DFT results

r2SCAN+rVV10 gives zinc aluminum silicide (ZnAl2Si) in #123 a bulk elastic modulus of 89 GPa.
r2SCAN+U gives iron vanadium oxide (FeV2O4) in #227 a bulk elastic modulus of 183 GPa.
DFT-r2SCAN gives CsSmCdS3 in Cmcm a bulk elastic modulus of 27 GPa.
DFT-r2SCAN gives BaTiTeO6 in P312 a bulk elastic modulus of 97 GPa.
DFT-r2SCAN predicts that CaAl2Si2-type Mg2BaAs2 has a bulk elastic modulus of 49 GPa.
DFT-r2SCAN gives CoSO4 in Cmcm a bulk elastic modulus of 82 GPa.
DFT-r2SCAN gives Na8Si7O18 in #166 a bulk elastic modulus of 131 GPa.
r2SCAN+rVV10 gives niobium telluride (Nb3Te2) in #139 a bulk elastic modulus of 65 GPa.
r2SCAN+rVV10 gives HfGeTe4 in Cmc21 a bulk elastic modulus of 29 GPa.
DFT-r2SCAN gives LiSbO3 (lithium antimonate) in #148 a bulk elastic modulus of 81 GPa.
r2SCAN+U gives SrSCl in #71 a bulk elastic modulus of 32 GPa.
DFT-r2SCAN predicts that monoclinic lithium metatitanate has a bulk elastic modulus of 119 GPa.